DFT results

hybrid DFT (HSE06) gives ordered Mg$_{0.5}$Zn$_{0.5}$S$_{0.25}$Se$_{0.75}$ in Fmm2 (3 + 3 superlattice) an average distance between Mg and its 4 nearest neighbours of 2.529 Å. DFT (r2SCAN) predicts that ordered Cs$_{0.5}$Rb$_{0.5}$Mg$_{0.5}$Cd$_{0.5}$Sb in Pm (2 + 2 superlattice) has an average distance between Mg and its 4 nearest neighbours of 2.948 Å and an average distance between Cd and its 4 nearest neighbours of 2.974 Å.